With DFT-r2SCAN, we obtain for NiMnVS4 (Imma) an average net Bader charge per Ni atom of 0.67 e, an average net Bader charge per Mn atom of 1.31 e, an average net Bader charge per V atom of 1.53 e and an average net Bader charge per S atom of -0.88 e.

With DFT-r2SCAN, we obtain for IrGe2 (I4/mcm) an average atomic basin volume of iridium from Bader analysis of 18.5 Å^3 and an average atomic basin volume of germanium from Bader analysis of 14.6 Å^3.

Calculations on C10H16N4O7Zn (P-1) with DFT-HSE06 yield a calculated smallest direct gap of 4.78 eV and a calculated SOC-corrected band gap of 4.69 eV.

Calculations on HfAg2Cs2Te4 (C222) with r²SCAN+rVV10 yield an unsigned quadrupole coupling constant (QCC) of Hf of 134 MHz, a Hf NQR frequency ν_NQR (highest line) of 28.8 MHz, a Vzz(Te) of 15.2 ×10²¹ V/m² and an asymmetry parameter of the electric field gradient at Te of 0.74.

Calculations on AuPdYCa (F-43m) with DFT-r2SCAN yield a color coordinate L* of 77, an a* of 2, a b* of 21 and a C*ab of 21.

Calculations on Bi2Pd2TiMg (I-42d) with DFT-r2SCAN yield a calculated smallest direct gap of 0.14 eV and a calculated SOC-corrected band gap of 0.18 eV.

With DFT-r2SCAN, we obtain for Sc2O3 (R-3) an elastic modulus c11 of 333 GPa, an elastic modulus c12 of 125 GPa, an elastic modulus c13 of 73.8 GPa, an elastic modulus c33 of 211 GPa, an elastic modulus c44 of 70.4 GPa and an elastic modulus c14 of 6.1 GPa.

With DFT-HSE06, we obtain for V2MnSbO8 (Cmmm) a calculated electronic band gap of 1.9 eV.

With r²SCAN+U, we obtain for BaFeCr2O8 (C2/m) a valence band edge splitting ΔEv between spin channels of 1.40 eV and a CBM offset between the two spin channels of 0.32 eV.

Calculations on Zn10MgCa (Pmmm) with DFT-r2SCAN yield an unsigned quadrupole coupling constant (QCC) of Mg of 4.49 MHz and a Mg NQR frequency ν_NQR (highest line) of 1.34 MHz.

Calculations on BeLi2B2O5 (C2/c) with DFT-r2SCAN yield an electron mass 2° off the [101] direction of 0.46 mₑ, an electron mass 20° off the [10−1] direction of 0.69 mₑ and an electron m* (∥ b) of 1.2 mₑ.

With r²SCAN+U, we obtain for Sr2CuSe2O6Cl2 (P2_1/c) a mean atomic volume of 16 Å³/atom.